compound  space group  case  functional  remark  result
bare Mo(110)  -  surface Mo atom (bonded to 10 Mo, and to F of the adsorbate; level with the adsorbate-free surface's top heavy atom; one of 7 alike) beside reacted ClF3 (split into Cl (on Mo) and 3 × F (on Mo)), coverage 0.89 per nm²  r2SCAN on r2SCAN+rVV10 geometries  other products may be lower  Bader charge on Mo in the ground state 0.21 e; QTAIM charge of Mo in the presence of the core hole, including the hole's charge -0.22 e; range (max − min) of Mo 3d5/2 shifts over like atoms in the initial-state approximation 0.13 eV
ScAl  Pm3̄m, no. 221  Oᵢ, lowest-energy site, O coordinated by 2 Al and 4 Sc  DFT-r2SCAN  rough, from a coarse k-mesh  defect relaxation volume 0.1 Å³
polar orthorhombic (Pca21) Hf0.5Zr0.5O2 with Sc on 6.25% of the cation sites and compensating vacancies on 1.56% of the O sites  -  clamped to the polar phase's (111) plane at +1% biaxial strain, in its own lowest orientation, one quasi-random Hf15Zr15Sc2O63 cell  r2SCAN+rVV10  not checked against measurements  pseudocubic short-axis length 5.056 Å; length of the middle pseudocubic axis 5.097 Å; largest pseudocubic lattice parameter 5.260 Å
hydroxylated α-cristobalite SiO₂(101) (single silanols, 4.9 OH/nm²)  -  band of the Si-O stretch of OH bonded to Si (mixed with the bend of OH bonded to Si; motion of the slab's own bonds; one mode per cell) at the reacting site before the step Hf-O-H* + SiH3(NiPr2) → Hf-O-SiH3* + HNiPr2 (earlier: HfCl4 binds at O-H and loses Cl as HCl, then H2O replaces the grafted group's Cl with OH, releasing HCl (three times)), 1.6 nm² surface cell  rev-vdW-DF2  such values missed their lab check in r2SCAN+rVV10  harmonic frequency 911 cm-1
ZnO  P6₃mc, no. 186  Zn-site In at an a+c mixed threading dislocation (TMD), b = (1/3)⟨11-23⟩, u = [0001], gliding on (11̄00), lowest-energy core of those found, linear defect density 1/(10.4 Å)  dielectric-dependent r2SCAN hybrid on r2SCAN geometries  the same calculation in r2SCAN missed its lab check in Si; may not be converged with the cell's size  Eb to the dislocation (q = +1, Eb > 0 attractive) 0.76 eV
amorphous Al2O3 with 7.2 OH per nm²  -  reaction C8H17S* + H* → OctSH at a full inhibitor layer of 1-octanethiol (bound by OctSH + OH* → C8H17S* + H2O; 4.5 per nm²), 1.11 nm² cell  ωB97M-V//r2SCAN+rVV10  r2SCAN+rVV10 missed its lab check on layers' densities and losses; one patch of a glass that a learned potential made; the saddle may be that of another motion; the slab has a lower form  activation energy barrier 1.15 eV
beta-Si₃N₄  P6₃/m, no. 176  C_N, 2c (on the threefold axis) N site, neutral, 1 unpaired electron, 1e20 defects/cm³, 300 K, relaxation-time approximation  r2SCAN + T-matrix and Boltzmann transport  this method missed its lab check; leaves out scattering by the defect's spin or reorientation; this method makes the pure crystal's conductivity far too high  frequency below which phonons carry 50% of the heat 4.6 THz; Λph at 50% cumulative κph 280 nm
HN(CH3)2 adsorbed on Ni(111)  -  -  rev-vdW-DF2  -  ΔZPE of adsorption 0.06 eV; sum of net atomic Bader charges over the adsorbate 0.11 e; ΔΦ upon adsorption (1 adsorbate per 0.85 nm²) -1.25 eV; highest unscaled harmonic adsorbate frequency ω_max 3298 cm-1
Si(111) with every top Si atom bearing a single H  -  etch step I(g) → I (on the site's own Ge), with the surface's Ge-I parted (the first reaction of I• near the Ge-Si back bond of (*Si)GeI3), 1.15 nm² supercell  r2SCAN+rVV10  -  zero-point energy correction to the activation barrier, relative to the adsorbed state -0.01 eV
bimolecular gas-phase exchange NbCl₅ + SiH₂I₂ → NbCl₄I + SiH₂ClI  -  -  transition-state theory with Eckart tunneling on PBE0-D3(BJ)//ωB97X-D3(BJ)  not checked against measurements  log10 of the high-pressure-limit rate constant (cm³ molecule⁻¹ s⁻¹) at 100 °C -23.9; log10 of the high-pressure-limit rate constant (cm³ molecule⁻¹ s⁻¹) at 200 °C -22.1; log10 of the high-pressure-limit rate constant (cm³ molecule⁻¹ s⁻¹) at 300 °C -20.9; log10 of the high-pressure-limit rate constant (cm³ molecule⁻¹ s⁻¹) at 400 °C -20.0
O-vacancy defect with NH added, near the a-Al₂O₃/a-InGaZnO₄ heterointerface  -  a-Al₂O₃ side of interface 1, d = 5.1 Å  HISS  one site in one model; the passivant doesn't stay bonded at the defect; not checked against measurements  binding energy (positive if bound) relative to a free NH radical, charge +1 before and after 4.16 eV
decomposition of surface-bound CCHCH(O)CHC to surface-bound CCHCHCHC and oxygen adatom on Ir(111)  -  -  harmonic transition-state theory on optB88-vdW//rev-vdW-DF2  the same calculation in rev-vdW-DF2 missed its lab check on barriers  base-10 logarithm of the forward reaction rate constant in s⁻¹ at 200 °C 8.4; base-10 logarithm of the forward reaction rate constant in s⁻¹ at 300 °C 9.3; base-10 logarithm of the forward reaction rate constant in s⁻¹ at 400 °C 10.0; log10 of the reverse reaction rate per site in s⁻¹ at unit coverages and 300 °C 1.1
the aqueous cleavage of the Si-N bond of Si(NH2)3-NHSiF3 (a cluster model of silicon nitride) by OH⁻  -  3 further explicit waters, etchant at 1 mol/L, associative path  ωB97M-V/C-PCM//B3LYP-D4  this method missed its lab check; the change with temperature is unreliable; ωB97M-V's Si-N barriers are far below those from measured etch rates  log10 of the pseudo-first-order Eyring rate constant per bond in s⁻¹ at 80 °C and 1 mol/L etchant 0.4
SiI₂OC(CH₃)(CHC(CH₃)(O))* → acac* + SiI₂* on the Si-terminated (011) surface of MnP-type RhSi (b < a < c)  -  acac: acetylacetonate  r2SCAN+rVV10//rev-vdW-DF2  not checked against measurements  reaction energy relative to isolated adsorbed species, without coadsorbate interactions 0.52 eV
pre-addition complex of WO₂Cl₂ with BH₃ en route to WH(O)(BH₂O)Cl₂ in the gas phase  -  singlet state  ωB97X-D3(BJ)  -  S − ΣS(free reactants) at 298 K, 1 bar -127.8 J/(mol K); total Hirshfeld charge of the reactant 1 fragment 0.30 e
gas-phase dissociation SiF2(NMe2) → SiF(NMe2) + F  -  -  PBE0-D3(BJ)//ωB97X-D3(BJ)  not checked against measurements  BDE at 0 K 4.48 eV
bare TiN (100) substrate  -  C atom (in CH3O2S; bonded to 3 H and S) of reacted MeSO3H (split into CH3O2S (on Ti) and OH (on Ti)), coverage = 0.86/nm2  r2SCAN on r2SCAN+rVV10 geometries  other products may be lower  Bader charge on C in the ground state -0.19 e
zinc blende Si₀.₅Ge₀.₅  F4̄3m, no. 216  V_Si, ordered alloy, total magnetic moment 2 μB for q = -2 and 1 μB for q = -3  DD-r2SCAN  the spin is unsure; such barriers missed their lab check, and real ones can be far lower  classical activation energy for electron capture at charge -2, from the CC diagram 0.02 eV; nonradiative electron capture barrier in the Marcus approximation, charge state -2 before capture 0.02 eV; hole capture barrier from Marcus theory (initial charge state -3) 1.76 eV
wurtzite GaN  P63mc  vacancy of N next to interstitial H, charge +1, spin 1/2, about Cs symmetry, nucleus: N with 4 Ga at 1.90 to 1.95 Å, 4.76 Å from the atom with the most spin  PBEsol on HSE06 geometries  this charge is never the stable one  ¹⁴N isotropic hyperfine coupling constant 9.09 MHz; dipolar hyperfine coupling T of ¹⁴N (A∥ = A_iso + 2T) 1.35 MHz; CQ(¹⁴N) 0.20 MHz; integrated spin magnetization in the atom's Voronoi volume 0.028 electrons
Ru (0001), bare  -  reaction Ru(EtCp)2 → C14H17Ru* + H* (by C-H scission; Ru(EtCp)2 = bis(ethylcyclopentadienyl)ruthenium) at a full inhibitor layer of 1,2-ethanedithiol (bound by ethanedithiol → C2H5S2* + ½ H2; 3.2 per nm²), less one molecule per cell,, 1.57 nm² supercell, gas pressure 10 Pa  transition-state theory on optB88-vdW//r2SCAN+rVV10  not checked against measurements; assumes that the H is carried off; with estimated vibrations  log10 of the net rate per site in s⁻¹ at 150 °C, for this reaction in the absence of competing ones 4.2; log10 of the net rate per site in s⁻¹ at 250 °C, for this reaction in the absence of competing ones 4.1; log10 of the net rate per site in s⁻¹ at 350 °C, for this reaction in the absence of competing ones 4.1
the gas-phase dissociative ionization e⁻ + nPr → CH3CH2CH⁺ (rearranged) + H + 2 e⁻  -  parent molecule: propyl radical  B2GP-PLYP-D3(BJ)//ωB97X-D3(BJ)  not checked against measurements  thermodynamic threshold (T = 0 K) 10.87 eV
H-covered Ge(110)  -  reaction H* + H* → H2(g) (recombinative desorption) at two top atoms that surface each other across a trough (Ge-H and Ge-H), 1.36 nm² cell  r2SCAN+rVV10  this method missed its lab check on barriers  reaction barrier 1.73 eV; barrier for the back reaction of the adsorbed products 0.10 eV
Al atom occupying an Ta site in amorphous Ta₄₀W₃₅Si₂₅  -  mean of the per-site values  RPBE on r2SCAN geometries  not checked against measurements; a learned potential made the glass; only 2 sites gave a value  E_f of the substitutional defect relative to bulk Al and bulk Ta 0.42 eV
GaN in the flat-layer P6_3/mmc-type hexagonal structure (planarity imposed), with Zn on 4.17% and Si on 4.17% of cation sites  -  no applied stress, one SQS realization with cell contents Ga₄₄Zn₂Si₂N₄₈  r2SCAN+rVV10  -  CN_eff(Ga) 3.5; average bond length of Ga 1.936 Å; CN_eff(Zn) 3.3; average bond length of Zn 1.978 Å; CN_eff(Si) 4.0; average bond length of Si 1.822 Å
wurtzite Al₀.₇₅Sc₀.₂₅N doped with 2.08% In on the cation sites  -  no applied stress, one SQS realization with cell contents Al₃₅Sc₁₂InN₄₈  DFT-PBEsol  not checked against measurements  cell length a 3.231 Å; c-axis lattice constant 5.018 Å
MoSi₂  I4/mmm, no. 139  freestanding nanowire (growth direction [001], diameter 1.28 nm), modeled as a periodic Mo₂₅Si₅₀ cell of 75 atoms  DFT-r2SCAN  not checked against measurements; magnetic here, unlike the bulk, perhaps spuriously  energy per atom relative to the bulk crystal at 0 K 0.627 eV/atom; surface excess energy based on nominal area at 0 K 2.40 J m-2
a-InGaZnO₄ (cooling rate 3 K/ps)  -  Zn atom (bonded to 4 O at 1.88 to 2.22 Å), defect-free, melt-quenched sample 2  HSE06 on r2SCAN geometries  such values missed their lab check; a learned potential made the glass  nuclear quadrupole coupling constant C_Q of ⁶⁷Zn 33.5 MHz
surface reaction Al(CH₃)F_ads → Al(CH₃)_ads + F_ads on CoAl(110), Al/Co termination  -  -  rev-vdW-DF2  -  breaking Al-F bond distance at the TS 2.72 Å; abs(ν_imag) at the TS, rigid slab 122 cm-1; Q_ads^TS (Bader, net) 0.09 e; ΔE_ZPE‡ for the forward reaction -0.02 eV
rock-salt GaN doped with 41.7 at.% Y (cation basis)  -  no applied stress, one SQS realization with cell contents Ga₂₈Y₂₀N₄₈  r2SCAN+rVV10  -  CN_eff(Ga) 4.2; average bond length of Ga 2.055 Å; CN_eff(Y) 5.5; average bond length of Y 2.360 Å; CN_eff(N) 4.2; average bond length of N 2.144 Å
reaction Rh(cod)Cp(g) + 69/4 O2(g) → Rh(s) + 13 CO2(g) + 17/2 H2O(g)  -  cod: 1,5-cyclooctadiene  ωB97M-V with measured sublimation enthalpies  this method missed its lab check  ΔH_rxn(298 K) -75.16 eV
amorphous InGaZnO_x (In/Ga/Zn molar ratio 5/1/6)  -  O atom (neighbours Zn at 1.90 Å (which has 4 O), Zn at 1.91 Å (4 O), Zn at 1.98 Å (4 O)), defect-free, melt-quenched sample 3  HSE06 ΔSCF on r2SCAN geometries  not checked against measurements; a learned potential made the glass  O 1s core-level shift (CLS) from the mean O binding energy in the pristine film 0.12 eV
the reaction star-C4* → CCC* + C* on Si-terminated IrSi(011) (axes b < a < c)  -  star-C4: three bare carbon atoms around a fourth  harmonic transition-state theory on RPBE//rev-vdW-DF2  -  base-10 logarithm of the forward reaction rate constant in s⁻¹ at 200 °C 0.5; base-10 logarithm of the forward reaction rate constant in s⁻¹ at 300 °C 2.8; base-10 logarithm of the forward reaction rate constant in s⁻¹ at 400 °C 4.5; log10 of the reverse reaction rate per site in s⁻¹ at unit coverages and 300 °C 4.7